Simulation summary

| Crystal | Case | Method | Remark | Distance from the attacked In to the leaving O [Å] | Distance from the attacked In to the molecule's O [Å] | Distance from the molecule's O to the transferred H [Å] | Distance from the leaving O to the transferred H [Å] |
|---|---|---|---|---|---|---|---|
| InGaZnO4 glass | reaction In-O + H2O → In-OH + H-O of one molecule with one In-O bond, at one 2.19 Å bond picked as typical, with the attacked In bonded to 6 O, and the leaving O to 4 In at angles of 108°, 112° and 139° to the bond, with the molecule beside it, before it reacts | r2SCAN+rVV10 | a learned potential made the glass; other bonds change too | 2.21 | 2.89 | 1.05 | 3.16 |